First-principles data

Calculations on Ga-O cleavage by HCl(aq) in a model of Ga silicate (cluster: [Ga(OH)3-OSi(OH)3]⁻) (3 further explicit waters, etchant at 1 mol/L, its parts already together, a path on which the metal first binds the new group) with PBE0-D3(BJ)/SMD//B3LYP-D4 (remark: this method missed its lab check; includes the metal's uptake of water; the metal may hold too few waters; forms with a further bridge, which can be much lower, were left out) yield a ΔG of the reactant complex vs. separated reactants (25 °C) of -38.6 kJ mol⁻¹, a Gibbs free energy change from the separated reactants to the bond-intact intermediate bearing a new non-water ligand on the metal center at 25 °C of -51.0 kJ mol⁻¹, a G(TS2) − G(separated reactants) for Ga–O bond breaking with H transfer at 25 °C of -6.9 kJ mol⁻¹ and a Gibbs free energy of the product complex relative to the separated reactants at 25 °C of -39.9 kJ mol⁻¹.

Calculations on the gas-phase reaction SbMe3 + HF → SbMe2F + CH4 with ωB97M-V//PBE0-D3(BJ) (remark: not checked against measurements; the barrier from the reactants' complex may be much higher) yield a ΔH‡ (298 K), one step, relative to separated reactants of 123.3 kJ mol⁻¹, a single-step activation free energy from separated reactants at 298 K and 1 bar of 163 kJ mol⁻¹, a single-step activation free energy from separated reactants at 500 K and 1 bar of 191 kJ mol⁻¹ and a single-step activation free energy from separated reactants at 700 K and 1 bar of 218 kJ mol⁻¹.

Calculations on monoclinic P21/c HfO2 with 3.12% cation-site Sr doping and 1.56% of O sites vacant for charge compensation (stress-free, one quasi-random Hf31SrO63 cell) with hybrid DFT (HSE06) (remark: not checked against measurements) yield a shortest pseudocubic lattice parameter of 5.139 Å, a length of the middle pseudocubic axis of 5.190 Å and a long-axis lattice parameter of the pseudocubic cell of 5.314 Å.

Calculations on a Ga atom (bonded to 4 O; 3.54 Å from the defect) at an O vacancy holding two H (charge +2; as one H on metal and a hydroxyl; the missing O was bonded to 3 Ga; nearest metals Ga at 1.8 Å, Ga at 1.9 Å, Ga at 2.4 Å, Ga at 3.1 Å and Ga at 3.5 Å) in Ga2O3 (amorphous) with DFT (r2SCAN) (remark: such values missed their lab check; a learned potential made the glass) yield a ⁷¹Ga quadrupolar coupling constant C_Q of 33.5 MHz and an EFG asymmetry parameter η of 0.24.

With rev-vdW-DF2, we obtain for Al(N(CH3)2)3 adsorbed on Al-terminated Al3Ta(110) (remark: this method missed its lab check) a binding energy to the surface (negative if bound) of -2.96 eV and a formation energy relative to Al(s), CH4(g), NH3(g) and H2(g) of 2.01 eV.

With HISS, we obtain for V_O defect in the interface region of a-HfO2 on a-InGa3Zn2O8 (0.7 Å into the amorphous InGa3Zn2O8 from interface 2, total charge 0, reaction: the O vacancy + H2 → 2 H on its cations) (remark: one path at one site in one model; may include a change elsewhere in the stack; not checked against measurements) an energy of the final state with respect to the neutral site plus free H2 of -0.88 eV.

Calculations on the F⁻ + TaF3(NH2)⁺ ion-pair channel of gas-phase TaF4(NH2) under electron impact with ωB97M-V//ωB97X-D3(BJ) (remark: not checked against measurements) yield a thermodynamic threshold energy at 0 K of 9.69 eV.

Calculations on the reaction CH3* + H* → CH4(g) (recombinative desorption) at two neighbouring atoms of a step's edge (C-CH3 and C-H) on otherwise H-passivated 4H-SiC(0001) surface with bilayer-high steps (2.62 nm² cell) with r2SCAN+rVV10 (remark: not checked against measurements) yield an energy change of reaction, final state = separated products of 2.93 eV.

Calculations on the reaction Ge-H* + SiMe3(NMe2) → Ge-SiMe3* + HNMe2 (SiMe3(NMe2) = (dimethylamino)trimethylsilane) on Si0.5Ge0.5(100)-(2×1) slab with one H adsorbed on each atom of the surface dimers (1.22 nm² cell, gas at 10 Pa) with transition-state theory on rev-vdW-DF2//r2SCAN+rVV10 (remark: this method missed its lab check on sticking probabilities; one random arrangement of the alloy) yield a log10 of the site-normalised net rate (s⁻¹) at 150 °C, parallel reactions not considered of -8.8, a log10 of the site-normalised net rate (s⁻¹) at 250 °C, parallel reactions not considered of -7.4, a log10 of the site-normalised net rate (s⁻¹) at 350 °C, parallel reactions not considered of -6.5 and a log10 of the site-normalised net rate (s⁻¹) at 450 °C, parallel reactions not considered of -5.8.

Calculations on the band of the Al-O stretch of OH bonded to two Al (2 modes per cell) at the reacting site before the step O-H* + O-MoF5* → (O)2MoF4* + HF (earlier: MoF6 binds at O-H and loses F as HF) on hydroxylated α-Al2O3(0001) surface with 15.3 bridging OH groups per nm² (1.4 nm² cell) with r2SCAN+rVV10 (remark: not checked against measurements; less sure, as it couples to atoms that were held) yield an out-of-plane IR intensity per cell of 15 km/mol.

Calculations on wurtzite AlN with 16.7% Ca and 16.7% Si on the cation sublattice (stress-free, one quasi-random Al32Ca8Si8N48 cell) with r2SCAN+rVV10 (remark: the same calculation in HSE06 missed its lab check) yield a calculated band gap Eg (counting any defect levels) of 2.92 eV.

With DFT (r2SCAN), we obtain for substitutional N on the O site in amorphous Ga-Zn-O (Ga:Zn = 1:5) (at an O site originally bonded to Ga at 1.80 Å, Ga at 1.82 Å, Zn at 1.96 Å) (remark: a learned potential made the glass; not checked against measurements, and a related check on crystals missed; a single hole may be bound too weakly; one site in one model; includes a lasting rearrangement of the glass; the holes would rather be in the valence band) a U_eff of 1.20 eV.

Calculations on gaseous ZnMe(SiCl3) (name: methyl(trichlorosilyl)zinc) with r2SCAN-D4//ωB97X-D3(BJ) (remark: not checked against measurements) yield a vertical ionization energy of 9.12 eV, an adiabatic ionization potential of 8.65 eV, an adiabatic electron affinity (EA_a) of 0.78 eV and a vertical detachment energy (VDE) of the anion of 1.73 eV.

With ωB97M-V//ωB97X-D3(BJ), we obtain for the TiCl⁻ + NH3⁺ ion-pair channel of gas-phase TiCl(NH3) under electron impact (remark: not checked against measurements; a ground state's spin is unsure) a thermodynamic threshold energy at 0 K of 9.98 eV.

Calculations on the gas-phase DEA reaction Hf(O)H + e⁻ → HfO⁻ + H with B2GP-PLYP-D3(BJ)//ωB97X-D3(BJ) (remark: not checked against measurements) yield a thermodynamic threshold energy at 0 K of 1.66 eV.

With r2SCAN+rVV10//rev-vdW-DF2, we obtain for the reaction SiH2F* → SiH2* + F* on Si-terminated C54-TiSi2(111) (remark: the same calculation in rev-vdW-DF2 missed its lab check) an activation energy from the adsorbed reactant of 0.40 eV.

Calculations on the reaction OH* + OctSH → C8H17S* + H2O (OctSH = 1-octanethiol) on amorphous SiO2 with 4.1 OH per nm² (2.90 nm² cell, gas at 10 Pa) with transition-state theory on ωB97M-V//r2SCAN+rVV10 (remark: r2SCAN+rVV10 missed its lab check on sticking probabilities; one patch of a glass that a learned potential made; the slab has a lower form) yield an Arrhenius activation energy Ea with the adsorbed state as initial state, T = 250 °C of 1.85 eV, a log10 of the first-order rate constant for reaction of the adsorbed species, in s⁻¹, at 250 °C of -6.7, a log10 kr (reverse reaction, kr in s⁻¹) at 250 °C of -2.0 and a log10 of the reaction probability per surface collision at 250 °C of -16.2.

Calculations on the gas-phase electron-impact dissociative ionization CBr2I2 + e⁻ → I⁺ + CBr2I + 2e⁻ with r2SCAN-D4//ωB97X-D3(BJ) yield a thermodynamic threshold energy at 0 K of 11.79 eV.

Calculations on Au on In's site in zinc-blende InP [F-43m] (charge -2, no free-carrier scattering, 1e20 defects/cm³) with r2SCAN + T-matrix and Boltzmann transport (remark: this method missed its lab check on dopants that give free carriers; the defect's scattering is probably a little low) yield an average inverse phonon lifetime due to defects at 0.5 THz of 0.068 ns⁻¹, an average inverse phonon lifetime due to defects at 1 THz of 16 ns⁻¹, an average inverse phonon lifetime due to defects at 1.5 THz of 35 ns⁻¹, an average inverse phonon lifetime due to defects at 2 THz of 38 ns⁻¹ and an average inverse phonon lifetime due to defects at 3 THz of 40 ns⁻¹.

Calculations on an unsupported Ø 0.93 nm nanowire with [10-10] axial orientation, made of Co [P6_3/mmc, no. 194] (28 atoms per repeat) with RPBE on rescaled PBEsol geometries (remark: this method missed its lab check on elements' work functions) yield a work function Φ of 4.15 eV.

With LAK on r2SCAN geometries, we obtain for an O atom (bonded to 2 In and 2 Zn; 3.65 Å from the defect) at an O vacancy (charge 0; the missing O was bonded to 3 In and 1 Zn; nearest metals In at 1.8 Å, Zn at 1.8 Å, In at 2.2 Å, In at 2.9 Å and Zn at 3.7 Å) in In-Ga-Zn oxide (amorphous, 1:1:2 metal atomic ratio) (remark: such values missed their lab check; a learned potential made the glass) a ¹⁷O quadrupole coupling constant (C_Q) of -2.91 MHz.

Calculations on the L12 Al3Sc(111) / C11b WSi2(110) junction (listed from the bottom up, matched at 4:7 surface cells, strained by up to 2%, each crystal's close-packed rows turned from the last one's by 10°) with LAK + Landauer transport (remark: the same calculation in r2SCAN missed its lab check on sharp joins of pure metals; an idealized interface; sensitive to the cell, as the crystal has few channels) yield a resistance–area product (RA) of 7.71 fΩ m², an average interface reflection coefficient for electrons coming from the Al3Sc below of 85.0 %, an averaged electron reflection probability from the overlying WSi2 side of 38.1 % and a conductance per area from the Landauer formula of 0.07990 ×10¹⁵ S/m².

Calculations on the reaction Si-H* + AlCl3 → Si-AlCl2* + HCl (ligand exchange on a hydrogen-ended surface) on Si(100)-(2×1), with one H on each dimer atom (1.18 nm² cell) with rev-vdW-DF2//r2SCAN+rVV10 (remark: not checked against measurements) yield a transition-state energy relative to the adsorbed state of 1.41 eV, an apparent barrier referenced to separated reactants of 0.73 eV, a reverse reaction barrier relative to the adsorbed product state of 0.38 eV and an energetic span δE, max(Ej − Ei) with state j after state i, desorption included of 1.52 eV.

Calculations on the [Si(C6H5O2)(OH)3] species in an aqueous medium (tetrahedral, singlet, ligand bound by 1 phenolic O, protonated at phenolic O; ligand, in any protonation state: catecholate) with ωB97M-V/SMD//B3LYP-D4 with no outer waters yield a highest occupied MO energy of -8.498 eV, a LUMO level (possibly a diffuse orbital) of 0.667 eV, a solvation free energy (continuum model) of -75.9 kJ mol⁻¹ and a dipole magnitude of 6.93 D.

Calculations on an isolated Ti⁰–Tl⁰ atom pair (lowest electronic state found, the interaction energy over the bare nuclei's repulsion) with scalar-relativistic r2SCAN (remark: not checked against measurements) yield a Coulomb screening factor for atoms 0.7 Å apart of 0.0206, a Coulomb screening factor for atoms 0.8 Å apart of 0.0141 and a Coulomb screening factor for atoms 0.9 Å apart of 0.00984.

With ωB97M-V//PBE0-D3(BJ), we obtain for the gas-phase reaction Al(nPr)3 → AlH(nPr)2 + propene (remark: not checked against measurements) a reaction enthalpy ΔHr at T = 298 K of 114.2 kJ mol⁻¹, a ΔrG (298 K, 1 bar) of 61 kJ mol⁻¹, a ΔrG (500 K, 1 bar) of 22 kJ mol⁻¹ and a ΔrG (700 K, 1 bar) of -17 kJ mol⁻¹.

Calculations on Hacac adsorbed on Ru(10-15) (Hacac: acetylacetone (enol)) with RPBE//rev-vdW-DF2 (remark: the same calculation in rev-vdW-DF2 missed its lab check) yield a binding energy to the surface (negative if bound) of -0.82 eV and a formation energy taking CH4(g), H2O(g) and H2(g) as reference states of 5.30 eV.

Calculations on an extra Ru atom in amorphous SiO2 with one OH group to six Si (Fermi level at mid-gap) with DD-PBE0 on r2SCAN geometries (remark: not checked against measurements; the glass is a bond-switching model; this method may prefer other sites) yield a most stable charge state of 1 e.

Calculations on a short-circuited RuO2(100)/ZrO2(001)/RuO2(100) capacitor with a polar Pca2_1 film and O-terminated electrodes (8 cation planes thick, rutile RuO2 strained to fit the film, abrupt single-domain model, polarization counted from cubic fluorite, polarity named as it started, at the interface that the polarization points away from) with r2SCAN+rVV10 (remark: not checked against measurements; the film's middle turned into the tetragonal phase; an electrode reconstructed; the film reconstructed here) yield a surface density of contacts between the film's Zr and the electrode's Ru of 15.0 per nm², a shortest contact distance between film Zr and electrode Ru atoms of 2.88 Å and a mean contact distance d(Zr_film–Ru_electrode) of 3.34 Å.

With transition-state theory on optB88-vdW//r2SCAN+rVV10, we obtain for the reaction C3H7Cl2Si* + H* → C3H8 + Cl2Si* at a full inhibitor layer of trichloro(propyl)silane (bound by Si(nPr)Cl3 + H* → SiC3H7Cl2* + HCl; 2.6 per nm²) on amorphous Si3N4 with 4.3 NH2 and 4.3 NH per nm² (1.16 nm² cell) (remark: r2SCAN+rVV10 missed its lab check on layers' densities and losses; its edge-sharing tetrahedra may be unusually reactive; one patch of a glass that a learned potential made; the slab has a lower form; with estimated vibrations) a log10[k₊ (s⁻¹)] for the forward reaction at 250 °C of -17.8.

With HSE06 on r2SCAN geometries, we obtain for a Zn atom (bonded to 4 O; 3.58 Å from the defect) at interstitial H (charge -1; as H on metal; nearest metals Ga at 1.6 Å, In at 2.2 Å, Zn at 3.2 Å, Zn at 3.3 Å and Zn at 3.3 Å) in In-Ga-Zn oxide (amorphous, 3:1:2 metal atomic ratio) (remark: such values missed their lab check; a learned potential made the glass; usually not the lowest form at this charge) a C_Q (e²qQ/h) of ⁶⁷Zn of -28.8 MHz.

Calculations on the reaction Al(CH3)2Cl2* + ScCl2* → Al(CH3)Cl2* + Sc(CH3)Cl2* on Al/Sc-terminated Al3Sc(111) with r2SCAN+rVV10//rev-vdW-DF2 (remark: the same calculation in rev-vdW-DF2 missed its lab check; the saddle is only one stage's, and another may be higher; DFT didn't follow the whole path) yield an activation energy relative to the separately adsorbed reactants of 0.94 eV.